First-principles data

- C at the symmetric tilt GB in hcp Ru with boundary plane (101̄2) and tilt axis [12̄10], interstitial dopant, areal concentration 5.84×10¹⁸ m⁻²: r²SCAN + Landauer transport (remark: this method missed its lab check on pure metals' clean boundaries; may not be converged) excess specific resistance relative to the clean boundary 0.063 fΩ m², AR 0.607 fΩ m², average reflection probability R 51.4 %, area-normalised Landauer conductance, G/A 0.8466 ×10¹⁵ S/m²